Computed values

According to r2SCAN+rVV10, Sr4ON2 (Cmc21) has a density of 4.75 g/cm³, an energy above competing phases of 62 meV/atom and a cohesive energy of 4.22 eV/atom.